Computed values

Crystal & System & Theory & Remark & net Bader charge of the silicon atom under attack [e] & AIM charge on the departing hydrogen atom [e] & q$_{Bader}$(N of the molecule) [e] & net Bader charge on the transferring H [e] \\
\hline
hydrogenated amorphous silicon (a-Si:H) containing 10% hydrogen (H$_{12}$Si$_{108}$ supercell) & reaction Si-H + NH3 → Si-NH2 + H2 of one molecule with one Si-H bond, at one 1.5 Å bond picked as typical, with the attacked Si bonded to H at 1.50, Si at 2.35, Si at 2.36 and Si at 2.36 Å, and the leaving H to 1 Si, at the transition state & r²SCAN+rVV10 & a learned potential made the glass; the highest of 2 saddles & 0.46 & -0.44 & -1.53 & 0.33 \\